DFT results

vacuum-separated HfO2 (111) slab containing 3 cation planes and constructed from the non-centrosymmetric orthorhombic structure (space group Pca2_1), uncapped clean surfaces, c-axis polar by r2SCAN on r2SCAN+rVV10 geometries (remark: not checked against measurements; includes the effect of the field from its faces' net charge) -> surface excess energy per unit area relative to the parent crystal, averaged over both sides 1.427 J/m², E − E(bulk monoclinic P21/c) 728.6 meV per cation
vacuum-separated ZrO2 (001) slab containing 2 cation planes and constructed from the non-centrosymmetric orthorhombic structure (space group Pca2_1), uncapped clean surfaces, c-axis polar, sides named for the polarization inherited from the bulk on cutting by r2SCAN on r2SCAN+rVV10 geometries (remark: not checked against measurements; the film left that phase as it relaxed, and what it became depends on the search) -> surface excess energy per unit area relative to the parent crystal, averaged over both sides 1.319 J/m², E − E(bulk monoclinic P21/c) 1148.5 meV per cation, ΔE_vac (P+ surface minus P− surface) 0.00 eV
a free-standing (001) film of 4 cation layers cut from polar orthorhombic (Pca21) Hf0.5Zr0.5O2, polar axis c, Hf and Zr in alternate planes, in-plane lattice relaxed, with areas as cut, bare, faces named by its polarization as cut by HSE06 on r2SCAN+rVV10 geometries (remark: not checked against measurements; the film left that phase as it relaxed, and what it became depends on the search) -> surface excess energy per unit area relative to the parent crystal, averaged over both sides 0.777 J/m², E − E(bulk monoclinic P21/c) 387.5 meV per cation, ΔE_vac (P+ surface minus P− surface) 0.00 eV